Simulation summary

AlBiSc₂O₆ (space group R3, rhombohedral)
functional: DFT (LDA)
electron effective mass: 0.76 m₀

Sn₃GeSi₂N₈ (space group Pm, monoclinic), (100)-plane biaxial strain: +1.5%
functional: DFT-PBEsol
electron effective mass: 0.24 m₀

TiSi₂O₆ (space group C222, orthorhombic), (100)-plane biaxial strain: -1.5%
functional: optB88-vdW
remark: doubtful: the cell isn't fully relaxed
electron effective mass: 2.88 m₀

Hf2ZrSnO8 (space group P1), +0.8% uniaxial strain along [001]
functional: DFT (r2SCAN)
electron effective mass: 1.36 m₀

Al₃P₂As (space group P3m1, trigonal)
functional: optB88-vdW
electron effective mass: 0.33 m₀

GeBi₂STe₃, atomically thin sheet, uniaxial strain of +1.5% in the sheet plane, transverse to the shortest primitive vector
functional: DFT (LDA)
remark: doubtful: the gap is so narrow that the bands may be inverted
electron effective mass: 0.09 m₀

Ge3Si3N8 (space group Pm), +0.75% biaxial strain in the (001) plane
functional: DFT-PBEsol
electron effective mass: 0.36 m₀

orthorhombic SnSe (space group Pnma, orthorhombic), +2.25% [010] uniaxial strain, lateral dimensions fixed
functional: LDA (VWN)
electron effective mass: 0.15 m₀

Ga₄TeSeS₂ (space group P3m1, trigonal)
functional: LAK
remark: doubtful
electron effective mass: 0.19 m₀

SnSiO4 (space group C2)
functional: DFT-PBE
electron effective mass: 0.65 m₀

AlInCu₂O₄ (space group P6̄m2, hexagonal), under 4 GPa pressure
functional: DFT-PBEsol
remark: doubtful: the differences between the cells may be largely numerical noise or rounding
electron effective mass: 0.65 m₀

MoW₃S₈ (space group Imm2, orthorhombic), uniaxial strain ∥ [100]: +1%
functional: GFN1-xTB (tight binding)
electron effective mass: 0.82 m₀

BaCaTi2O6 (space group Amm2), -0.5% biaxial strain in the (001) plane
functional: DFT (LDA)
electron effective mass: 0.65 m₀

NbLuO₄ (space group P4̄m2, tetragonal)
functional: DFT-PBEsol
remark: doubtful
electron effective mass: 0.58 m₀

Li₂AsTaO₆ (space group R3, rhombohedral)
functional: DFT (LDA)
electron effective mass: 0.94 m₀

ZnNaF₃ (space group Pnma, orthorhombic), (001)-plane biaxial strain: +1.5%
functional: DFT (r2SCAN)
electron effective mass: 0.50 m₀

Al2TaNbO8 (space group Cm)
functional: r2SCAN+D3(BJ)-ATM
electron effective mass: 1.52 m₀

27R-SiC (space group R3m), +0.5% biaxial strain in the (0001) plane
functional: GFN1-xTB (tight binding)
electron effective mass: 0.58 m₀
measured: unstrained SiC (α, P63mc): electron mass = 0.6 m_e (averaged effective mass)

AlGa₃O₆ (space group Cm, monoclinic)
functional: DFT-PBE
electron effective mass: 0.26 m₀

LaCaBaAsO₆ (space group F4̄3m, cubic)
functional: DFT (r2SCAN)
electron effective mass: 0.46 m₀

Zn₂MgO₃ (space group Cm, monoclinic)
functional: DFT-PBE
electron effective mass: 0.22 m₀

Zn₂CdMgO₄ (space group Pm, monoclinic)
functional: DFT (r2SCAN)
electron effective mass: 0.22 m₀

Pb2SnTiO6 (space group P4/mmm), at 6 GPa
functional: DFT-PBEsol
remark: doubtful
electron effective mass: 0.68 m₀

BiCoZr (space group F4̄3m, cubic)
functional: DFT (r2SCAN)
electron effective mass: 1.55 m₀